Compound  Symmetry  Theory  Energy separation between the two highest valence bands [eV]
Sr5Ti2N6  C2/c, no. 15  DFT (r2SCAN)  0.00
ordered Ba0.5Ca0.5O  Pnma, no. 62  DFT (r2SCAN)  0.00
C10H13NO3  P-1, no. 2  r2SCAN+rVV10  0.01
ordered Sr0.5Ca0.5CuH3  C2/c, no. 15  DFT (r2SCAN)  0.16
Li2BeI4  I-42m, no. 121  r2SCAN+rVV10  0.13
Mg2BeBr6  C2/c, no. 15  r2SCAN+rVV10  0.00
K3Hg2SbO6  C2/m, no. 12  DFT (r2SCAN)  0.42
ordered Ba1.5Sr0.5BeO3  P-3m1, no. 164  DFT (r2SCAN)  0.10
Y2Hf2O5S2  I4/mmm, no. 139  DFT (r2SCAN)  0.00
Ca4NF5  Immm, no. 71  DFT (r2SCAN)  0.26
SrIn2Se4  Cccm, no. 66  r2SCAN+rVV10  0.00
B-type scandium oxide  C2/m, no. 12  DFT (r2SCAN)  0.10